Simulation summary

amorphous In-Zn-O with In:Zn = 1:5, Zn atom (neighbours O at 1.95, 1.95, 1.98 and 2.17 Å; nearest metal Zn at 2.86 Å; 2.96 Å from the defect) at interstitial H (charge +1; as a hydroxyl; nearest metals Zn at 2.4 Å, Zn at 2.5 Å, Zn at 2.5 Å, Zn at 2.6 Å and In at 2.7 Å)
functional: LAK on r2SCAN geometries
remark: such values missed their lab check; a learned potential made the glass
quadrupole coupling C_Q of ⁶⁷Zn: 16.0 MHz
field-gradient asymmetry η: 0.55

a-In–Ga–Zn–O with cation ratio In:Ga:Zn = 5:1:3, O atom (bonded to 1 In, 1 Ga and 2 Zn; 3.28 Å from the defect) at an O vacancy holding two H (charge 0; as two H on metals; the missing O was bonded to 2 In and 2 Zn; nearest metals In at 2.1 Å, Zn at 2.3 Å, In at 2.4 Å, Zn at 2.6 Å and Zn at 3.7 Å)
functional: DFT (r2SCAN)
remark: such values missed their lab check; a learned potential made the glass
quadrupole coupling C_Q of ¹⁷O: -3.38 MHz
field-gradient asymmetry η: 0.51